CsRb2BiF6 (R3) was studied in DFT-LDA, where its mean atomic volume equals 22 Å³ per atom.
Within rSCAN, YNi2GeP (I4mm) is found to have a DOS within ~0.2 eV of EF of 0.428 states/eV per atom.
TaMn4Ru (F-43m) (+2% (111) biaxial strain, out-of-plane dimension fixed) was studied in r2SCAN meta-GGA, where its average nearest-neighbour interatomic distance equals 2.466 Å, its shortest Mn–neighbor distance in the first coordination shell equals 2.321 Å and its longest Mn–neighbour distance in the first coordination sphere equals 2.415 Å.
rock-salt SnTe (Fm-3m) was studied in r2SCAN meta-GGA (remark: doubtful: the gap is so narrow that the bands may be crossed or inverted), where its computed energy gap equals 0.1 eV. Experiment gives it a band gap of 0.3 eV (rock-salt, 0 K, direct).
Within r2SCAN meta-GGA, NaNiO2 (P21/c) is found to have a lattice parameter a of 5.418 Å, a b-axis lattice constant of 3.003 Å, a c of 5.004 Å, a crystallographic density Dx of 4.835 g/cm3, an average nearest-neighbour interatomic distance of 1.992 Å and a lattice parameter β (conventional cell) of 106.4 degrees. Experimentally, NaNiO2 (monoclinic low-temperature form, C2/m) has a density of 4.72 g/cm³.
Y2Fe2CSi2 (C2/m) was studied in HSE06 hybrid DFT (remark: without LO-TO splitting), where its highest optical phonon frequency at Γ equals 848 cm-1.
Within DFT (PBEsol), IrNi2GaB (P4/mmm) is found to have a resistivity–mean free path product in the basal plane of 10.93 10⁻¹⁶ Ω m², a c-axis resistivity–mean free path product of 12.88 10⁻¹⁶ Ω m² and a Poisson's ratio from the Hill-averaged bulk and shear moduli of 0.387.
Ca3LaFe4C4 (I4mm) was studied in r2SCAN+SOC, where its mean atomic volume equals 16 Å³ per atom.